| Compound | Symmetry | Case | Method | Result |
|---|---|---|---|---|
| rhombohedral VNb<sub>3</sub>N<sub>4</sub> | R-3m, No. 166 | - | DFT (PBE) | atomic volume 10 Å³/atom |
| Zn5S3Te2 | R3m | -3% uniaxial strain along [11-20] | DFT-LDA | strain energy 5.613 meV per atom; applied uniaxial stress (σ > 0 for tension) -2.728 GPa |
| ZnCl<sub>2</sub> | - | nanosheet | HSE06 hybrid DFT | computed minimum direct energy gap 6.302 eV |
| monoclinic Ru<sub>2</sub>Pt | C2/c, No. 15 | - | DFT (PBE) | atomic volume 14 Å³/atom |